Computed values

Calculations on the reaction O-H* + HfCp2Me2 → O-Hf(C5H5)2Me* + CH4 (HfCp2Me2 = bis(cyclopentadienyl)dimethylhafnium) at a full inhibitor layer of acetic acid (bound by AcOH + OH* → C2H3O2* + H2O; 3.4 per nm²) on amorphous SiO2 with 4.1 OH/nm² (1.45 nm² cell, gas at 10 Pa) with transition-state theory on r²SCAN+rVV10 (remark: not checked against measurements; a spectator ligand has slipped on or left its metal; one patch of a glass that a learned potential made; the slab has a lower form; with estimated vibrations) yield a log10 of the net rate per site in s⁻¹ at 150 °C, ignoring competing reactions of -12.0, a log10 of the net rate per site in s⁻¹ at 250 °C, ignoring competing reactions of -10.0 and a log10 of the net rate per site in s⁻¹ at 350 °C, ignoring competing reactions of -8.7.
Calculations on the reaction O-H* + Hf(NMe2)4 → O-Hf(NMe2)3* + HNMe2 (Hf(NMe2)4 = tetrakis(dimethylamido)hafnium) at a full inhibitor layer of butylphosphonic acid (bound by BuPO3H2 + OH* → PC4H10O3* + H2O; 5.4 per nm²), less one molecule per cell, on amorphous Al2O3 with 7.2 OH/nm² (1.11 nm² cell, gas at 10 Pa) with transition-state theory on HSE06-D3(BJ)//r²SCAN+rVV10 (remark: not checked against measurements; from a constrained structure, not a true saddle; one patch of a glass that a learned potential made; the final products' energy is unknown; the reference layer relaxed to a lower form; the slab has a lower form; with estimated vibrations) yield a log10 of the net rate per site in s⁻¹ at 150 °C, ignoring competing reactions of -67.3, a log10 of the net rate per site in s⁻¹ at 250 °C, ignoring competing reactions of -55.5 and a log10 of the net rate per site in s⁻¹ at 350 °C, ignoring competing reactions of -47.4.